Simulation summary

missing oxygen atom in amorphous In-Sn-Zn oxide with In, Sn and Zn in the atomic ratio 3:1:2, O site with 2 In + 1 Sn neighbours, averaged over 3 sites / DFT-HSE06 (remark: a learned potential made the glass; not checked against measurements) / lowest single-hop barrier (charge +2, the vacancy moves) 0.54 eV
bixbyite In2O3 in Ia-3, Sn on In's site next to interstitial O, charge 0, spin 1/2, on the In site with 6 O at a mean 2.19 Å, about C1 symmetry, nucleus: In with 6 O at 2.13 to 2.31 Å, 3.17 Å from the atom with the most spin / PBEsol on HSE06 geometries (remark: this charge is never the stable one) / quadrupole coupling eQVzz/h of ¹¹⁵In 193 MHz / net spin on the atom (in its Voronoi cell) -0.002 electrons
amorphous In-Zn oxide (In:Zn = 1:5), O atom (of a hydroxyl; neighbours Zn at 2.03 Å (which has 4 O), Zn at 2.04 Å (4 O), In at 2.42 Å (6 O); H at 1.001 Å; 1.0 Å from the defect) at interstitial H (charge -1; as a hydroxyl; nearest metals Zn at 2.4 Å, Zn at 2.4 Å, In at 2.6 Å, Zn at 2.7 Å and In at 2.9 Å) / HSE06 ΔSCF on r2SCAN geometries (remark: a learned potential made the glass; it may ionize in a larger cell; metals trap two of the electrons, and in HSE06 such forms are almost never as stable as charge +1; without the cell's charged background, about 0.2 eV higher per unit of positive charge) / core-level O 1s binding-energy shift (relative to its element's mean in the defect-free film) 1.01 eV
amorphous Ga2O3, O atom (bonded to 3 Ga; 1.60 Å from the defect) at an O vacancy holding two H (charge +2; as one H on metal and a hydroxyl; the missing O was bonded to 3 Ga; nearest metals Ga at 1.7 Å, Ga at 2.1 Å, Ga at 2.9 Å, Ga at 3.3 Å and Ga at 3.4 Å) / HSE06 on r2SCAN geometries (remark: such values missed their lab check; a learned potential made the glass; the sign means little, as η is near 1) / quadrupole coupling C_Q of ¹⁷O -4.04 MHz
amorphous In-Ga-Zn oxide (In:Ga:Zn = 4:1:1), In atom (bonded to 6 O; 3.56 Å from the defect) at an O vacancy (charge +2; the missing O was bonded to 3 In and 2 Zn; nearest metals In at 2.3 Å, Zn at 2.5 Å, In at 2.5 Å, Zn at 2.5 Å and In at 2.6 Å) / LAK on r2SCAN geometries (remark: such values missed their lab check, which had only other elements; a learned potential made the glass; includes a lasting rearrangement of the glass) / quadrupole coupling C_Q of ¹¹⁵In 90 MHz
zinc blende gallium arsenide in F4̄3m, nickel in an interstitial position (Niᵢ), in the lowest-lying minimum on its diffusion path / DFT-HSE06 (remark: the same calculation in r2SCAN missed its lab check) / lowest principal value of the elastic dipole (positive if it expands the crystal) (charge 0) 2.2 eV / middle principal value of the elastic dipole (positive if it expands the crystal) (charge 0) 2.2 eV / highest principal value of the elastic dipole (positive if it expands the crystal) (charge 0) 4.6 eV
germanium-doped BP (F-43m) with a dopant concentration of 6.7×10²⁰ atoms/cm³ (1.56% of the boron replaced), neutral dopants arranged periodically, fixed undoped r2SCAN cell, without spin-orbit interaction / DFT-r2SCAN (remark: not checked against measurements) / Fermi level above the conduction band edge (undoped host with as many electrons in jellium) 0.193 eV
SiO₂ on pseudomorphic Si₀.₅Ge₀.₅(001) with the in-plane lattice constant of Si, Si dangling bond (backed by two Si and one Ge, a model of the Pb1 centre) near the interface, 1.0 Å into the Si0.5Ge0.5 from interface 1, total charge 0, reaction: Si• + NH3 → Si-NH2 + H / DFT-r2SCAN (remark: one path at one site in one model; the bonds that change differ from those named; the released atom ends up bonded, not free; not checked against measurements) / forward barrier 1.67 eV
Si–O bond scission in Si(OH)F₂-OSiH₃, a molecular model of SiO₂, via acidic hydrolysis with H₃O⁺ in water, explicit solvation by 4 further H2O, 1 mol dm⁻³ etchant, by an associative mechanism / ωB97M-V/SMD//B3LYP-D4 (remark: this method missed its lab check; probably too high, as the hydronium must stay beside the bond) / gas-phase electronic part of the Gibbs energy barrier at 25 °C 32.1 kJ/mol / continuum solvation part of the Gibbs energy barrier at 25 °C -37.8 kJ/mol / zero-point part of the Gibbs energy barrier at 25 °C 11.0 kJ/mol / thermal enthalpy part of the Gibbs energy barrier at 25 °C -3.7 kJ/mol / entropic (-TΔS) part of the Gibbs energy barrier at 25 °C 59.9 kJ/mol
a-InGaZnO (In:Ga:Zn = 1:4:1), O atom (bonded to 1 In and 2 Ga at 1.85 to 2.04 Å), sample 7, generated by quenching, no defect introduced / r2SCAN with semicore states (remark: such values missed their lab check; a learned potential made the glass) / quadrupole coupling C_Q of ¹⁷O 5.52 MHz
SiH₃(NiPr₂) on the (111) face of fluorinated bixbyite Y₂O₃ with 3.1 bridging F/nm², molecularly adsorbed at 0.52 per nm² / HSE06-D3//r2SCAN+rVV10 (remark: not checked against measurements) / adsorption energy (negative if bound) -1.60 eV
amorphous indium gallium oxide with an atomic In:Ga ratio of 2:1, O vacancy holding one H (charge 0; as H on metal; the missing O was bonded to 2 In and 2 Ga; nearest metals Ga at 1.9 Å, Ga at 2.1 Å, In at 2.2 Å, In at 2.6 Å and Ga at 3.4 Å) / LAK on r2SCAN geometries (remark: not checked against measurements; a learned potential made the glass; the structure isn't a minimum in HSE06; it may ionize in a larger cell; this form is never the stable one in HSE06) / standard deviation of the whole ESR pattern from In, Ga and H hyperfine splittings 505.4 mT / standard deviation of the whole ESR pattern from In, Ga and H hyperfine splittings (without the nucleus that adds most) 29.9 mT / participation ratio of the spin (as a share of a cell of about 180 atoms) 0.037